Calculated properties

r2SCAN meta-GGA run on AgK₃O₂Rb₂Te (space group Pmm2), under biaxial strain of +2% in the (100) plane finished: strain-induced change in total energy = 3.932 meV atom⁻¹, mean biaxial stress (tension positive) = 0.951 GPa
WC run on AgGa₂LiS₄ (space group I4̄2m), under biaxial strain of +2.4% in the (001) plane finished: strain-induced change in total energy = 5.607 meV atom⁻¹, mean biaxial stress (tension positive) = 1.819 GPa
SevenNet-l3i5 (machine-learned potential) run on cesium hexabromotungstate(V) (CsWBr₆) (space group R3̄m), under biaxial strain of +4.5% in the (0001) plane finished: strain-induced change in total energy = 2.888 meV atom⁻¹, mean biaxial stress (tension positive) = 0.222 GPa
PET-MAD-S 1.6+D3(BJ) (machine-learned potential) run on ordered Ga₀.₂₅Al₀.₇₅N (space group Amm2), under uniaxial strain of +2% in the [100] direction, other dimensions fixed finished: strain-induced change in total energy = 5.232 meV atom⁻¹, uniaxial stress (tension positive) = 7.790 GPa